Within HSE06, interstitial Ti in 4H-SiC [P63mc] (remark: a lower state may be missing; this method missed its lab check on levels) is found to have an emission linewidth at 300 K for hole capture by the +1 charge state of 0.42 eV.
A Sb atom occupying a B lattice site (Sb$_{\mathrm{B}}$) in h-boron nitride [P6$_3$/mmc] was studied in DD-RSH-CAM, where its emission bandwidth at 300 K for electron capture by a center of charge +1 equals 0.66 eV.
A W atom occupying a Zr lattice site (W$_{\mathrm{Zr}}$) in monoclinic zirconium(IV) oxide was studied in DD-RSH-CAM, where its emission linewidth at 300 K for hole capture by the +1 charge state equals 0.69 eV.